When a neutral Ti-on-Ta antisite in TiTaSi in P31m (27-atom cell) is calculated with SOGGA11, the DOS within ~0.4 eV of E_F is 0.765 states/eV per atom. We ran r2SCAN+SOC on a neutral Te interstitial in Y6Sb2As3Te in P-1 (36-atom cell) and found that its DOS within ~0.4 eV of E_F is 0.223 states/eV per atom. We ran DFT-HSE06 on a neutral Ir-on-W antisite (site 3 of 5) in W5MoIr5Cu in Pm (24-atom cell) and found that its DOS within ~0.4 eV of E_F is 0.463 states/eV per atom. When Cu substituting for Ni (3-fold site) in Ti4NbNi3Ge4 in Pm (1 in 6) is calculated with r2SCAN+rVV10, the DOS within ~0.4 eV of E_F is 0.635 states/eV per atom. When the Sn_{i}⁰ defect in SnSi3 in C2/m (32-atom host supercell) is calculated with DFT (LDA), the DOS within ~0.4 eV of E_F is 0.209 states/eV per atom. When Ba3ReO6 in I4/m is calculated with DFT-PBEsol, the DOS within ~0.4 eV of E_F is 0.484 states/eV per atom, the near-E_F spin polarization is 20.42 % and the maximum local spin moment is 0.231 μB. We ran vdW-DF2 on La8Ir3Te4Se in R-3m and found that its DOS within ~0.4 eV of E_F is 0.753 states/eV per atom. When the Si_{Ge} defect in V7Ge in Pm-3 (1 out of 4) is calculated with DFT-HSE06, the DOS within ~0.4 eV of E_F is 0.667 states/eV per atom. When the V_{Ni}⁰ defect in CaPdNiAl5 in Imm2 (32-atom host supercell) is calculated with DFT-r2SCAN, the DOS within ~0.4 eV of E_F is 0.335 states/eV per atom. When the Mn_{Mg} defect in MgLaPt2Al2 in P-3m1 (1 out of 6) is calculated with DFT-PBEsol, the DOS within ~0.4 eV of E_F is 0.587 states/eV per atom, the near-E_F spin polarization is -4.36 %, the net spin magnetic moment per cell is 3.151 μB and the maximum local spin moment is 3.335 μB. We ran DFT-PBEsol on Ca substituting for Mg (site 3 of 3) in Mg9In4 in I4/m (1 in 27) and found that its DOS within ~0.4 eV of E_F is 0.403 states/eV per atom. When the Ag_{Au} defect in Y5Au2Sb in I4/mcm (1 out of 8) is calculated with BEEF-vdW, the DOS within ~0.4 eV of E_F is 0.974 states/eV per atom. We ran TM on a neutral V vacancy (site 2 of 4) in V15Al in Pm-3m (32-atom cell) and found that its DOS within ~0.4 eV of E_F is 1.353 states/eV per atom. We ran optB88-vdW on Pd9Au2Zn in P4/mmm and found that its DOS within ~0.4 eV of E_F is 1.050 states/eV per atom. We ran MS-PBEl on the Xe_{i}⁰ defect in Y3Fe4Si4 in I-43m (33-atom host supercell) and found that its DOS within ~0.4 eV of E_F is 0.631 states/eV per atom. When the Au_{Pd} defect in YPdAs2 in C2/m (1 out of 8) is calculated with r2SCAN+rVV10 (remark: doubtful: the cells may differ in a second way, such as a distortion that only some of them made, so their differences needn't come from the stated change), the DOS within ~0.4 eV of E_F is 0.573 states/eV per atom. We ran WC on the Pb_{Si} defect (next to 4 Mn and 1 Si) in MnFeSi4 in P4/mmm (1 out of 36) and found that its DOS within ~0.4 eV of E_F is 0.510 states/eV per atom, its near-E_F spin polarization is -8.59 % and its maximum local spin moment is 0.699 μB. We ran DFT-PBEsol on the Y_{Pd}⁰ defect (13-fold site) in CaYPd8B2 in P-31m (36-atom host supercell) and found that its DOS within ~0.4 eV of E_F is 0.364 states/eV per atom. When Ba4Pt8AsP3 in C222 is calculated with DFT-HSE06, the DOS within ~0.4 eV of E_F is 0.268 states/eV per atom and the formation energy referenced to the I41/amd phases of BaPt2P and BaPt2As is -2.978 meV/atom. We ran SCAN+rVV10 on the Fe_{W} defect (next to 4 V and 4 W) in NbVW2 in F-43m (with 12.5% iron) and found that its DOS within ~0.4 eV of E_F is 0.675 states/eV per atom. We ran DFT-PBEsol on Sr2FeCoN4 in Cmc21 and found that its DOS within ~0.4 eV of E_F is 0.592 states/eV per atom and its formation energy referenced to the Cmce phases of SrFeN2 and SrCoN2 is -14.41 meV/atom. We ran r2SCAN+D3(BJ) on the Sc_{Nb} defect in 2H-NbSe2 (with 12.5% scandium) (remark: doubtful: the cells may differ in a second way, such as a distortion that only some of them made, so their differences needn't come from the stated change) and found that its DOS within ~0.4 eV of E_F is 0.511 states/eV per atom. We ran DFT-PBEsol on the Lu_{Y} defect (next to 6 Te) in Y5PtTe4 in Fmmm (1 out of 15) and found that its DOS within ~0.4 eV of E_F is 0.566 states/eV per atom. When Pb substituting for Si (site 3 of 3) in Mg9Si5 in P63/m (1 in 10) is calculated with optB88-vdW, the DOS within ~0.4 eV of E_F is 0.105 states/eV per atom. When Ba3Ge2Te6 in I4/mmm is calculated with DFT-r2SCAN, the DOS within ~0.4 eV of E_F is 0.244 states/eV per atom. When the Zn_{Bi}⁰ defect in Sc6ZnBi2 in P-62m (27-atom host supercell) is calculated with DFT-r2SCAN, the DOS within ~0.4 eV of E_F is 1.242 states/eV per atom. When the Bi_{Ti} defect in D019 Ti3In in P63/mmc (1 out of 18) is calculated with DFT (LDA) (remark: doubtful: the average over energy may be far from the value at the Fermi level itself, and can even change the other way), the DOS within ~0.4 eV of E_F is 1.286 states/eV per atom. When SrCa5Pt3Li3 in Cm is calculated with DFT-PBEsol, the DOS within ~0.4 eV of E_F is 0.547 states/eV per atom and the formation energy referenced to the R3m phases of Sr2PtLi and Ca2PtLi is 0.414 meV/atom. When the Sn_{In} defect in Mg6In2N in P4/mmm (1 out of 8) is calculated with DFT-PBEsol, the DOS within ~0.4 eV of E_F is 0.326 states/eV per atom. When pyrite-type CuS2 is calculated with DFT (LDA), the DOS within ~0.4 eV of E_F is 0.482 states/eV per atom. When the Cd_{Sn} defect (site 5 of 5) in Zr4NbNi5Sn5 in R3m (1 out of 15) is calculated with DFT-PBEsol, the DOS within ~0.4 eV of E_F is 0.274 states/eV per atom. When Y8InSe4 in I4/m is calculated with DFT-PBEsol, the DOS within ~0.4 eV of E_F is 0.692 states/eV per atom, the VRH shear modulus G is 32.77 GPa, the Young's modulus (Voigt–Reuss–Hill average) is 84.21 GPa, the elastic stiffness coefficient c11 is 108.0 GPa, the elastic stiffness coefficient c12 is 38.61 GPa and the elastic stiffness coefficient c13 is 46.11 GPa.